DFT results

| Formula | Symmetry | System | Method | Magnetic moment per atom [Bohr magnetons per atom] |
|---|---|---|---|---|
| SbFeCTe | Pmn21, No. 31 | on the lattice of RuFeCTe | DFT-PBE | 0.00 |
| vanadium trichloride | - | free-standing 2D crystal, +2.4% biaxial strain in its plane | DFT-PBE | 0.50 |